Calculated properties

Calculations on the gas-phase dissociative ionization e⁻ + RuCp(dmpd) → Ru(dmpd)⁺ + Cp + 2 e⁻ (dmpd: 2,4-dimethylpentadienyl) with PBE0-D3(BJ)//ωB97X-D3(BJ) (remark: not checked against measurements) yield a thermochemical threshold energy at 0 K of 10.80 eV.